Platinum substituting for gallium in cubic gallium arsenide (charge +1, spin 1, about Cs symmetry, nucleus: As with 4 Ga at 2.45 to 2.46 Å, 6.2 Å from the atom with the most spin, mean of 2 alike, the lower in isotropic coupling's size of 2 such) was studied in PBEsol on HSE06 geometries (remark: the ground state is unsure; sensitive to the k-mesh; the isotropic part lacks core polarization; in a test radical the isotropic part was over 25% off the all-electron value), where its ⁷⁵As isotropic hyperfine coupling constant a_iso equals 11.8 MHz and its axial hyperfine interaction parameter b for ⁷⁵As (where A∥ = a + 2b) equals 7.34 MHz.